Calculated properties

CrCaP2O7 (P-1, No. 2)
functional: r²SCAN+U
distance to the convex hull: 15 meV/atom
crystallographic density D_x: 3.29 g/cc

AlZn3Pd2 (C2/c, No. 15)
functional: r2SCAN
Bader volume averaged over Pd sites: 19.0 Å³
Bader volume averaged over Zn sites: 12.6 Å³
Bader volume averaged over Al sites: 8.2 Å³